crystal, symmetry, functional, remark, formation energy per atom [eV per atom]
TiNi2Zr intermetallic, "Fm-3m, No. 225", DFT (LDA), -, -0.3
InBP2, "P3m1, No. 156", DFT (PBE), -, 0.1
NbRuSi2, I-4m2, DFT (PBE), doubtful: it includes the strain energy of another functional's geometry, -0.3
LaMgBN, "P4/nmm, No. 129", PET-OMat-S (machine-learned potential), -, -0.7
NbMoCSi, "P3m1, No. 156", DFT (r2SCAN), -, -0.2
TiIn2 intermetallic, "I4/mmm, No. 139", DFT (PBEsol), -, 0.0
CdZnSSe, "R3m, No. 160", DFT (PBEsol), -, -0.6
IrCuAl intermetallic, "F-43m, No. 216", DFT (PBEsol), -, 0.0
NbWCN, P3m1, DFT (r2SCAN), -, -0.5
PtCu2Al intermetallic, "P-3m1, No. 164", DFT (r2SCAN), -, -0.2
antiperovskite Ti3InC, "Pm-3m, No. 221", PET-OMAD-S (machine-learned potential), -, -0.6
D019 Ti3Sn, "P63/mmc, No. 194", DFT (PBEsol), -, -0.4
MgCdHgS3 (magnesium cadmium mercury sulfide), "P3m1, No. 156", r2SCAN+D3(BJ), doubtful: it includes the strain energy of another functional's geometry, -0.9
lithium zinc thiophosphate, "I-4, No. 82", DFT (PBE), doubtful: it includes the strain energy of another functional's geometry, -0.7
Nb2CAs MAX phase, P63/mmc, DFT (r2SCAN), -, -0.8
IrCuAl4 intermetallic, "I422, No. 97", RPBE, doubtful: it includes the strain energy of another functional's geometry, -0.4